First-principles data

DFT-PBEsol gives AlFe2GaIr2Mn2 (space group P-4m2, tetragonal) a density of 11.35 g/cm³, a mean distance to the nearest neighbour of 2.549 Å, a mean distance from Ga to its 8 nearest neighbours of 2.558 Å and a mean distance from Al to its 8 nearest neighbours of 2.554 Å.
r2SCAN+D3(BJ) gives HfSe8TaTiZr (space group Cm, monoclinic) a density of 6.635 g/cm³, a mean distance to the nearest neighbour of 2.593 Å, a lattice constant a of 13.87 Å, a lattice constant b of 3.633 Å, a lattice constant c of 12.63 Å and a β of the conventional cell of 117.3 °.
DFT-PBEsol predicts that HfZrTi2Mn2Ru2 (space group P-4m2) has a density of 9.542 g/cm³, a mean distance to the nearest neighbour of 2.673 Å, a mean distance from Zr to its 8 nearest neighbours of 2.678 Å and a mean distance from Hf to its 8 nearest neighbours of 2.672 Å.
DFT-r2SCAN predicts that AgNiPt4Rh3 (space group Fmm2, orthorhombic) has a density of 15.84 g/cm³, a mean distance to the nearest neighbour of 2.660 Å, a lattice constant a of 3.871 Å, a lattice constant b of 11.73 Å, a lattice constant c of 11.60 Å and a mean distance from Pt to its 12 nearest neighbours of 2.762 Å.
DFT-HSE06 predicts that RbPt2S3 (space group R-3m) has a density of 6.420 g/cm³, a mean distance to the nearest neighbour of 2.528 Å, a lattice constant a of 7.082 Å, a lattice constant c of 20.43 Å and a mean distance from S to its 3 nearest neighbours of 2.349 Å.
DFT-r2SCAN predicts that O2SW (space group P4/mmm, tetragonal) has a density of 6.039 g/cm³, a mean distance to the nearest neighbour of 2.014 Å, a mean distance from O to its 2 nearest neighbours of 1.895 Å and a mean distance from S to its 2 nearest neighbours of 2.372 Å.
DFT-r2SCAN predicts that CoCu2Mo2Rh3 (space group C222, orthorhombic) has a density of 10.84 g/cm³, a mean distance to the nearest neighbour of 2.618 Å, a lattice constant a of 5.401 Å, a lattice constant b of 7.209 Å, a lattice constant c of 5.405 Å and a mean distance from Rh to its 12 nearest neighbours of 2.655 Å.
DFT-PBEsol predicts that FeIr6Mn (space group P4/mmm, tetragonal) (remark: doubtful) has a density of 19.70 g/cm³ and a mean distance to the nearest neighbour of 2.647 Å.
DFT-r2SCAN gives FeGeSc2Si (space group Imm2, orthorhombic) a density of 5.000 g/cm³, a mean distance to the nearest neighbour of 2.506 Å, a mean distance from Si to its 10 nearest neighbours of 2.662 Å and a mean distance from Ge to its 10 nearest neighbours of 2.689 Å.
DFT-HSE06 predicts that Cd3Mg3Se5Te (space group Cm, monoclinic) has a density of 4.495 g/cm³, a mean distance to the nearest neighbour of 2.610 Å, a lattice constant a of 14.32 Å, a lattice constant b of 4.338 Å, a lattice constant c of 12.24 Å and a β of the conventional cell of 115.0 °.
DFT-r2SCAN predicts that 9R-BaGeO3 (space group R-3m) has a density of 6.546 g/cm³, a mean distance to the nearest neighbour of 2.097 Å, a lattice constant a of 5.684 Å, a lattice constant c of 21.05 Å and a mean distance from Ge to its 6 nearest neighbours of 1.922 Å. Measurements on BaGeO3 (hexagonal) find a density of 4.73 g/cm³.
DFT-PBEsol predicts that Fe3Co2Si3 (space group Cmmm) has a density of 7.315 g/cm³, a mean distance to the nearest neighbour of 2.371 Å, a lattice constant a of 5.503 Å, a lattice constant b of 7.820 Å, a lattice constant c of 3.900 Å and a mean distance from Fe to its 8 nearest neighbours of 2.394 Å.